Crystal; Case; Functional; Remark; Result
gaseous SiMe3(NHMe)⁺; doublet, cation of: trimethyl(methylamino)silane; ωB97X-D3(BJ); -; vibrational zero-point energy 4.484 eV
gaseous RhI3⁻; quartet, anion of: rhodium triiodide; ωB97X-D3(BJ); a ground state's spin is unsure; vibrational zero-point energy 0.043 eV
gaseous GeH3(CF3); name: (trifluoromethyl)germane; ωB97X-D3(BJ); -; "vibrational zero-point energy 1.025 eV; lowest vibrational frequency in the harmonic approximation 111 1/cm; highest harmonic vibrational frequency 2230 1/cm"
gaseous WOCl4(NCMe)⁺; doublet, cation of: (acetonitrile)tetrachlorooxotungsten; ωB97X-D3(BJ); -; vibrational zero-point energy 1.541 eV
gaseous BCl2(NH3); name: amminedichloroboron; ωB97X-D3(BJ); -; "vibrational zero-point energy 1.256 eV; lowest vibrational frequency in the harmonic approximation 194 1/cm; highest harmonic vibrational frequency 3591 1/cm"
gaseous C2H5Br⁻; doublet, in loosely held pieces, anion of: bromoethane; ωB97X-D3(BJ); -; "vibrational zero-point energy 1.633 eV; lowest vibrational frequency in the harmonic approximation 64 1/cm; highest harmonic vibrational frequency 3262 1/cm"
gaseous TaF5(SMe2)⁺; doublet, in loosely held pieces, cation of: (dimethyl sulfide)pentafluorotantalum; ωB97X-D3(BJ); -; vibrational zero-point energy 2.378 eV
gaseous ZnCl(Me-amd); name: chloro(N,N'-dimethylacetamidinato)zinc; ωB97X-D3(BJ); -; vibrational zero-point energy 3.623 eV
gaseous WS3; name: tungsten trisulfide; ωB97X-D3(BJ); -; vibrational zero-point energy 0.139 eV
gaseous SiCl3(OPh)⁻; doublet, anion of: trichloro(phenoxy)silane; ωB97X-D3(BJ); -; vibrational zero-point energy 2.720 eV
gaseous ZrF(NMe2)2⁺; singlet, cation of: bis(dimethylamido)fluorozirconium; ωB97X-D3(BJ); -; vibrational zero-point energy 4.551 eV
gaseous MoCl5(NH2)⁻; doublet, anion of: amidopentachloromolybdenum; ωB97X-D3(BJ); -; vibrational zero-point energy 0.882 eV